Al₃As₂P (No. 156), constrained to the Ga₃PAs₂ lattice
functional: PET-OMAD-S (machine-learned potential)
bulk modulus: 76 GPa

ordered Sn₀.₅GeSi₁.₅N₄ (No. 5), -1% (001) biaxial strain
functional: WC
electron effective mass: 0.34 electron masses

HfTiO4 (P-4m2)
functional: r2SCAN
volume: 10.4 Å³ per atom

ordered AlTe₀.₅S₀.₅ (No. 166)
functional: PET-OMat-S (machine-learned potential)
lowest optical phonon at the zone centre (negative if imaginary): 89.09 cm⁻¹

YAlB2N4 (R3m)
functional: SCAN
calculated band gap: 1.83 eV

ordered ScTe₀.₅Se₀.₅ (No. 156), -1.6% (0001) biaxial strain
functional: PBE+D3(BJ)
energy relative to the unstrained cell: 3.804 meV/atom
mean in-plane stress, positive in tension: -1.592 GPa

GaAlPSb (Pmm2)
functional: SevenNet-0 (machine-learned potential)
remark: without LO-TO splitting
highest zone-center phonon: 370 cm⁻¹

PbY2ZrO6 (R32)
functional: PBEsol
calculated smallest direct gap: 1.932 eV

C₃Nb₂Si₃Sn₂ (No. 156)
functional: rVV10
formation energy: 0.38 eV per atom

Ba₃H₇Re (No. 194)
functional: r2SCAN
calculated smallest direct gap: 0.683 eV

GaInS₃ (No. 12)
functional: r2SCAN+D4
electron effective mass: 0.12 electron masses

L21 GaMnNi₂, -0.75% uniaxial strain parallel to [111]
functional: PBEsol
density of states within about 0.2 eV of the Fermi level: 0.671 states/eV per atom
mean Fermi velocity: 4.245 10⁵ m/s
spin polarisation near the Fermi level: -32.25 %
largest spin moment on one atom: 3.288 μB
energy relative to the unstrained cell: 0.652 meV/atom
uniaxial stress, positive in tension: -2.366 GPa
measured: unstrained GaMnNi2 (Fm-3m): ordered moment = 3.05 μB (for Mn, 220 K, powder neutron diffraction)

MoNbSe₈W₂ (No. 25), ε_biax = -2.25% in the (010) plane, all other strains zero
functional: PBE+D3(BJ)
mean distance to the nearest neighbour: 2.526 Å
shortest distance from Mo to its first shell of neighbours: 2.521 Å
longest distance from Mo to its first shell of neighbours: 2.524 Å

rocksalt ClLi, +1% uniaxial strain parallel to [111]
functional: HSE06
calculated band gap: 7.57 eV
measured: unstrained ClLi (NaCl structure, Fm-3m): band gap = 9.3 eV

ordered Cd₀.₅Mg₀.₅Te (No. 160)
functional: PET-OMat-S (machine-learned potential)
volume: 35.4 Å³ per atom

Ce₂Se₆Zr (No. 164)
functional: SevenNet-0 (machine-learned potential)
remark: doubtful: it relaxed to a cell whose proportions differ from the given one's by over 8%; without LO-TO splitting
highest zone-center phonon: 158 cm⁻¹

4H-Si, ε_biax = +3% in the (112̄0) plane, all other strains zero
functional: rSCAN
hole mass (harmonic mean over directions): 0.245 m_e
measured: unstrained Si (Fd-3m): hole mass = 0.52 m_e

MgLu2O4 (I4/mmm), on the lattice of MgLa2O4
functional: r2SCAN+rVV10
electron effective mass: 0.32 electron masses

Cd₄S₆Si (No. 9), +5.4% shear deformation between [010] and [100]
functional: PBE
electron effective mass: 0.19 electron masses

ScGaSi2O7 (C2)
functional: LDA
hole mass (harmonic mean over directions): 2.109 m_e

ordered AlP₀.₅As₀.₅ (No. 160)
functional: PBEsol
lowest optical phonon at the zone centre (negative if imaginary): 85.22 cm⁻¹
mean electronic relative permittivity: 8.899
long-wavelength refractive index (mean over directions): 2.983
birefringence (extraordinary less ordinary index): 0.000

P₂Pd₃S₈ (No. 164), -0.5% (0001) biaxial strain
functional: r2SCAN
hole mass (harmonic mean over directions): 1.206 m_e

CuF₆NiRb₂ (No. 225)
functional: r2SCAN
magnetic moment: 0.10 μB per atom

ordered Ta₀.₄Nb₀.₆C (No. 38)
functional: PET-OMAD-S (machine-learned potential)
volume: 11.3 Å³ per atom